First-principles data

hafnium pentatelluride (HfTe5) (Cmcm, orthorhombic) by r²SCAN+rVV10 → density ρ 6.72 g/cm3, E_compound − E_competing phases -13 meV/atom, cohesive energy per atom 3.70 eV per atom, total density of states (TDOS) at E_F 0.04 per eV per atom; vs measured: density = 6.806 g/cm³ (298 K, pycnometry)
Hf2Ti2C3 (C2/m, monoclinic) by r²SCAN+rVV10 → density ρ 8.97 g/cm3, E_compound − E_competing phases 14 meV/atom, cohesive energy per atom 7.60 eV per atom, total density of states (TDOS) at E_F 0.34 per eV per atom
Tb5AgTl4 (P4/mmm, tetragonal) by r²SCAN → density ρ 10.82 g/cm3, E_compound − E_competing phases 19 meV/atom, total density of states (TDOS) at E_F 0.72 per eV per atom
TaSbO5 (C2/c) by r²SCAN+rVV10 → density ρ 7.51 g/cm3, E_compound − E_competing phases 19 meV/atom, cohesive energy per atom 5.94 eV per atom